Crystal & Symmetry & Case & Method & Remark & Result \\
\hline
amorphous In-Ga-Zn oxide (In:Ga:Zn = 4:1:1) & - & In atom (bonded to 5 O at 2.02 to 2.25 Å), defect-free, quenched sample 2 & LAK on r2SCAN geometries & such values missed their lab check, which had only other elements; a learned potential made the glass & quadrupole coupling C_Q of ¹¹⁵In -198 MHz \\
α-Al$_{2}$O$_{3}$ & - & substitutional N on the O site (NO), q = 0, point group C2 & r²SCAN & - & mean distance from N to 2 Al neighbours (for the defect's N) 1.889 Å; net spin moment 1 μB \\
monoclinic HfO$_{2}$(010) slab contacted on both sides by TiN(001), with a surplus of 3.7 O atoms nm⁻² & - & O atom (bonded to 3 Hf at 2.00 to 2.13 Å; 2.8 Å from the defect's centre; 4.2 Å into the monoclinic HfO2(010) from the electrode's outer plane) at F on O's site (2.0 Å into the monoclinic HfO2(010) from the electrode's outer plane) in a stack & LAK ΔSCF on r2SCAN geometries & atoms' shifts narrowly missed their lab check; one small model of the interface; the shift's zero is unsure by a few tenths of an eV & core-level O 1s binding-energy shift (relative to the mean line 3 to 5.5 Å from the metal in the monoclinic HfO2(010) without the defect) -0.04 eV \\
ionization of aqueous C$_{6}$H$_{5}$N$_{3}$ to C$_{6}$H$_{4}$N$_{3}$⁻ and H⁺ & - & ligand, in any protonation state: benzotriazole & ωB97M-V/SMD//B3LYP-D4 with 12 explicit outer waters plus a DLPNO-CCSD(T) correction found without them & the method's mean absolute error on like measurements is 1.0 log units & pKa at 25 °C 7.6 \\
clean monoclinic WO$_{3}$(001) & - & ordered monolayer of the phosphonic acid C2H7O3P (R-PO(OH)2 → RPO3H* + H*, R = ethyl, H* on a surface anion), areal density 1.84 nm⁻², 1-molecule supercell & optB88-vdW on rev-vdW-DF2 geometries & this kind of calculation missed its lab check; such changes were mostly too negative; protons moved, so the layer isn't quite the equation's product & change in work function on coating (the step in the vacuum level, with no band bending) -1.17 eV \\
adsorbed RuF2 on the Ru/Si-terminated (110) surface of CsCl-type RuSi & - & - & rev-vdW-DF2 & this method missed its lab check & formation energy (against Ru(s), HF(g) and H2(g)) 0.86 eV \\
Hf(NMe2)4 adsorbed on Ge(100)-(2×1), with one OH and one H on each dimer, and every OH on the same side of the row & - & coverage 0.78 per nm², intact & r2SCAN+rVV10 & at best metastable, as a reacted form is lower in r2SCAN+rVV10 & deformation energy of the surface 0.15 eV; deformation energy of the adsorbate 0.55 eV; interaction energy of the deformed adsorbate and surface -1.99 eV; nonlocal dispersion term of the adsorption energy -0.68 eV \\
aqueous conversion of [Zr(HPO4)(H2PO4)(OH)(H2O)4] (pentagonal bipyramidal, singlet, ligand bound by 2 phosphoryl O, protonated at phosphoryl O ×3) to [Zr(HPO4)(H2PO4)(OH)(H2O)3] (pentagonal bipyramidal, singlet, ligand bound by 3 phosphoryl O, protonated at phosphoryl O ×3) & - & balanced by liquid water; ligand, in any protonation state: phosphate & LC-ωPBE-D3(BJ)/SMD//B3LYP-D4 with no outer waters & not checked against measurements & standard Gibbs energy change at 25 °C -18.4 kJ/mol \\
Ti adatom on freestanding monolayer 1T-ZrS$_{2}$ & - & - & rev-vdW-DF2 & such values missed their lab check & transition level above valence band (+2/+1) 0.35 eV; transition level below conduction band (+2/+1) 0.79 eV; transition level relative to the vacuum level (+2/+1) -6.24 eV; transition level above valence band (+1/0) 0.81 eV; transition level below conduction band (+1/0) 0.33 eV; transition level relative to the vacuum level (+1/0) -5.78 eV \\
all-(111) fcc Cu/rock-salt TaN/fcc Cu junction with 3 atomic planes of Ta-terminated TaN & - & lowest layer named first, shared in-plane supercell holding 13:9:13 surface cells, peak strain 1.5%, angle between close-packed rows across the lower interface 14°, across the upper 14°, metal on the two sides in twinned orientations & LAK + Landauer transport & the same calculation in r2SCAN missed its lab check on sharp joins of pure metals; an idealized interface & specific resistance 0.983 fΩ m²; mean electron reflection probability 52.3 %; Landauer conductance per area 0.5317 ×10¹⁵ S/m² \\
amorphous InGaZnO$_{4}$ cooled from the melt at 270 K/ps & - & Zn atom (bonded to 4 O at 1.93 to 2.08 Å), quenched, defect-free, sample ID 4 & r²SCAN & such values missed their lab check; a learned potential made the glass & quadrupole coupling C_Q of ⁶⁷Zn -18.6 MHz; field-gradient asymmetry η 0.28 \\
hydroxylated monoclinic ZrO$_{2}$ (-111) surface with a bridging OH density of 4.5 nm⁻² & - & reaction O-H* + Ru(EtCp)2 → O-Ru(EtCp)* + EtCpH (Ru(EtCp)2 = bis(ethylcyclopentadienyl)ruthenium) at a full inhibitor layer of butylphosphonic acid (bound by BuPO3H2 + OH* → PC4H10O3* + H2O; 4.5 per nm²), less one molecule per cell,, 1.33 nm² periodic slab model & optB88-vdW//r2SCAN+rVV10 & not checked against measurements; from a constrained structure, not a true saddle; the reference layer relaxed to a lower form & transition-state energy (relative to the separated reactants) 4.11 eV; activation barrier (from the adsorbed state) 5.40 eV; shift of the transition-state energy by the inhibitor (inhibited less uninhibited surface, each at its best site) 3.58 eV \\
oxidation of the Si–Ge bond in the SiGe cluster model SiH$_{3}$-GeH$_{3}$ by H$_{2}$O$_{2}$ in aqueous solution & - & 3 more waters included explicitly, 1 mol dm⁻³ etchant, oxidation proceeds stepwise & LC-ωPBE-D3(BJ)/SMD//B3LYP-D4 & this method missed its lab check; in ωB97M-V/SMD it lies below a neighboring minimum, so is no barrier from that side & Gibbs energy of the first transition state relative to the separated reactants (Si-O forms and 2 H transfers, 25 °C) 101.9 kJ/mol \\
fluorinated rutile TiO$_{2}$(110) with terminal and bridging F coverages of 5.2 and 5.2 nm⁻² & - & surface Ti atom (bonded to F and 5 O; 1.8 Å below the surface's top heavy atom; one of 6 alike) & HSE06 ΔSCF on r2SCAN+rVV10 geometries & its lab check passed, but had no case like this; one of several forms of this termination; the surface is metastable, as it has a lower form; less sure for a transition metal in a compound & core-level Ti 2p3/2 binding-energy shift (relative to the substrate's own line) 0.32 eV \\
wurtzite ZnO & P63mc & La on Zn's site & DD-RSH-CAM + a hydrogenic model with r2SCAN's band mass & less sure for a partly filled d or f shell; the host's gap may be too wide; this method missed its lab check & transition level above valence band (+1/0) 3.91 eV; transition level below conduction band (+1/0) 0.03 eV \\
amorphous SiO2 with 4.1 OH per nm² & - & tetrakis(dimethylamido)hafnium adsorbed on a full inhibitor layer of tris(dimethylamino)(methyl)silane (bound by SiMe(NMe2)3 + H* → SiC5H15N2* + C2H7N; 1.4 per nm²), 1.45 nm² cell, gas at 10 Pa & transition-state theory on rev-vdW-DF2//r2SCAN+rVV10 & not checked against measurements; one patch of a glass that a learned potential made; the slab has a lower form; with estimated vibrations & log10 of the equilibrium fractional coverage by the intact molecule, ignoring reactions (250 °C) -8.2 \\